DFT results

formula	system	theory	remark	isotropic ¹¹⁵In hyperfine coupling a [MHz]	axial ¹¹⁵In hyperfine coupling b (A∥ = a + 2b) [MHz]
c-indium oxide	Cd_In, charge +1, spin 1, on the In site with 6 O at a mean 2.19 Å, about C2 symmetry, nucleus: In with 6 O at 2.13 to 2.19 Å, 2.19 Å from the atom with the most spin, mean of 2 alike	PBEsol on HSE06 geometries	a lower, rearranged state exists; the isotropic part lacks core polarization	-54.9	-0.80